Task: estimate the one-shot HSE06 on r2SCAN+rVV10 orbitals and geometries result for a slab model of the orthorhombic Pca21 HfO2 (010) surface (free-standing, 6 cation layers) (polar axis c, 2×1 cell, bare, doped with 2 N for O and 1 O vacancy per 53 Å² cell, dopants in the second cation layer at the face with the higher vacuum level before doping) (remark: the same calculation in r2SCAN+rVV10 missed its lab check; the doped film is only metastable with the dopants in the middle; includes a rearrangement of a face with the dopants in the middle).
Answer: segregation energy relative to the middle of the film (negative if favorable) -0.106 eV per N

Task: estimate the r2SCAN on r2SCAN+rVV10 geometries result for a free-standing (001) film of 6 cation layers cut from antipolar orthorhombic (Pbca) ZrO2 (indexed on a 10.1 × 5.3 × 5.1 Å cell, bare, doped with 2 N for O and 1 O vacancy per 53 Å² cell, dopants in the second cation layer) (remark: the same calculation in r2SCAN+rVV10 missed its lab check; includes a lasting rearrangement of the host; includes a move of the O vacancy to the surface; the doped film is only metastable with the dopants in the middle; includes a rearrangement of a face with the dopants in the middle).
Answer: segregation energy relative to the middle of the film (negative if favorable) -0.363 eV per N

Q: What does one-shot HSE06 on r2SCAN+rVV10 orbitals and geometries give for a slab model of the orthorhombic Pca21 Hf0.5Zr0.5O2 (100) surface (free-standing, 6 cation layers) (polar axis c, Hf and Zr in alternate planes, 1×2 cell, bare, doped with 1 N for O and 1 F for O per 51 Å² cell, dopants in the outermost cation layer at the face with the lower vacuum level before doping) (remark: the same calculation in r2SCAN+rVV10 missed its lab check; the doped film is only metastable; the doped film is only metastable with the dopants in the middle)?
A: The segregation energy relative to the middle of the film (negative if favorable) is -0.869 eV per N.